[PBE+D3] BiSb3Se3Te3 (Pm), two-dimensional (2D) nanosheet, number of layers: 2: computed minimum direct band gap = 0.441 eV